Computed values

## GaAlAsSb(0 1 0) slab in No. 8, film thickness 8.0 Å
DFT (PBEsol) results
surface energy: 0.56 J/m2

## t-HfO₂(1 0 1) slab, film thickness 14.6 Å
DFT (PBEsol) results
surface energy: 1.24 J/m2

## RhSbO4 in I41md, (110) surface, 11.6 Å film
hybrid DFT (HSE06) results
remark: doubtful: it includes the strain energy of another functional's geometry
surface energy: 1.53 J/m2

## NbRu₃Co₂Al₄(1 1 0) slab in No. 99, film thickness 4.2 Å
DFT (r2SCAN) results
remark: doubtful: the cells may be in different spin or electronic states, so their differences needn't come from the stated change
surface energy: 2.25 J/m2

## Ir₅CoAl₄(1 1 0) slab in No. 123, film thickness 6.3 Å
PET-OMat-S (machine-learned potential) results
surface energy: 1.96 J/m2

## PdAuAg4 in C2/m, (100) surface, 17.0 Å film
r²SCAN+SOC results
remark: doubtful: it includes the strain energy of another functional's geometry
surface energy: 1.11 J/m2

## ZrV3C4 in R-3m, (11-20) surface, 4.5 Å film
DFT (LDA) results
remark: doubtful: it includes the strain energy of another functional's geometry
surface energy: 3.61 J/m2

## Ti₂Pd₃(0 1 0) slab in No. 63, film thickness 7.0 Å
hybrid DFT (HSE06) results
remark: doubtful: it includes the strain energy of another functional's geometry
surface energy: 1.70 J/m2